At the r2SCAN on HSE06 geometries level, B on Mg's site next to a vacancy of O in MgO [Fm-3m] (charge 0, spin 1/2, about Cs symmetry, nucleus: Mg with 5 O at 2.05 to 2.13 Å and 1 B at 2.48 Å, 2.48 Å from the atom with the most spin, mean of 2 alike) (remark: the isotropic part lacks core polarization) shows a ²⁵Mg isotropic hyperfine coupling constant of -8.71 MHz and a b(²⁵Mg) = (A∥ − a)/2 of -0.98 MHz.